crystal, system, method, remark, ¹⁷⁷Hf Fermi contact hyperfine interaction [MHz], dipolar ¹⁷⁷Hf hyperfine coupling constant T (A∥ = a_iso + 2T) [MHz]
monoclinic hafnium oxide, "mercury atom occupying a hafnium lattice site, charge -1, spin 1/2, about C1 symmetry, nucleus: Hf with 7 O at 2.01 to 2.32 Å, 4.65 Å from the atom with the most spin", r2SCAN on HSE06 geometries, the isotropic part lacks core polarization, 12.3, 2.31